At the r2SCAN level, the (11-20) surface of HfNb2WN4 (space group P-6m2) (4.5 Å film) shows a work function φ of 3.85 eV.

At the PET-OMat-S (machine-learned potential) level, TlCrOsO6 (space group P312) (remark: without LO-TO splitting) shows a top zone-centre optical mode of 727 cm^-1.

At the r²SCAN+D3(BJ)-ATM level, the (11-20) surface plane of intermetallic LaAu2ZnGa2 (space group No. 164) (4.4 Å film) shows a surface energy σ of 1.11 J m⁻².

According to r2SCAN, the neutral Sr vacancy (next to 3 Ba and 5 Sr) in intermetallic Ba2Sr7 (space group No. 164) (36-atom cell, Ba-rich) has a formation enthalpy of 0.94 eV.

At the PBEsol level, the lead tin telluride Pb4SnTe5 (space group No. 139) shows a calculated direct gap Eg,dir of 0.404 eV. When Pb0.8Sn0.2Te (alloy, Fm-3m) is measured, the band gap is 0.21 eV (300 K, p-type, near-surface region, from extrapolation of capacitance curve, electrolyte capacitance-voltage).

According to r²SCAN+rVV10, the neutral Mn vacancy in RbMnCl2Br (space group No. 140) (40-atom cell, from the pure elements) has a formation enthalpy of 3.82 eV.

According to LDA, As substituting for S in KInS (space group Cmcm) (1 in 12) (remark: doubtful: it includes the strain energy of another functional's geometry) has an energy of substitution of 2.23 eV.

At the PBEsol level, a (010) film of SrMg5In6 (about 7 Å thick ({110} on the underlying tetragonal axes)) shows a calculated energy band gap of 0.00 eV.